First-principles data

rev-vdW-DF2 on r2SCAN+rVV10 geometries predicts that one C atom on a free-standing trigonal-prismatic (1H) WSe2 monolayer with one missing Se in each face at the closest possible spacing (remark: r2SCAN+rVV10 missed the one such barrier measured; bonds of the sheet break open; partly strain, at r2SCAN+rVV10's lattice constant) has a transition-state energy for permeation relative to the free atom of -7.83 eV.

HSE06-D3(BJ)//r2SCAN+rVV10 predicts that the ligand transfer F* + Si(CH3)3(NMe2) → NMe2* + SiF(CH3)3, which hands NMe2 to a top In atom (originally bonded to 3 O and 3 F) on F-covered bixbyite In2O3(111) with 3.4 F atoms per nm² (1.78 nm² cell) (remark: not checked against measurements; the reagent may bind far more strongly at the surface's O) has a pre-reaction adsorption energy, negative for a bound state of -1.01 eV.

r2SCAN + one-dimensional multiphonon theory with HSE06 coupling predicts that an arsenic substitutional on oxygen in baddeleyite (zirconia) (on the O site with 3 Zr neighbours at a mean 2.09 Å, net spin 0 μB at charge +1 and 1 μB at charge 0, in a metastable form at charge +1) (remark: it has rearranged away from the named sites; a lower electronic state was found; one charge is never the lowest (negative U); the carrier changes its orbital on the way; from an extrapolated curve; near or past the s-wave limit, so it only shows fast capture; such values missed their lab check badly, and real capture can be far faster) has a direct MPE electron capture cross section at room temperature (initial charge +1) of 1.5e-13 cm².

HSE06-D3(BJ)//r2SCAN+rVV10 with a ωB97M-V cluster correction gives the etch step (*O)3Si(NH2) + HCl(g) → (*O)3SiCl + NH3(g) (HCl replacing NH2) on α-cristobalite SiO2(101) with 4.9 × 10¹⁴ NH2 cm⁻² (1.63 nm² cell) (remark: r2SCAN+rVV10 missed its lab check on barriers; a higher saddle may lie on the way; a lower path may exist; the saddle covers only a later part of the step; the saddle covers only part of the step; the surface is metastable, as it has a lower form) an activation energy of the reverse reaction starting from the adsorbed products of 1.01 eV.